We ran PET-MAD-S 1.6 (machine-learned potential) on the Bi1 Ga1 Sr4 (0 1 0) surface [No. 15] (14.7-Å-thick slab) and found that its specific surface energy is 0.34 J m-2.

When the (001) surface of CaCu2In [Pmma] (14.3 Å film) is calculated with HSE06 (remark: doubtful: it includes the strain energy of another functional's geometry), the specific surface energy is 0.69 J m-2.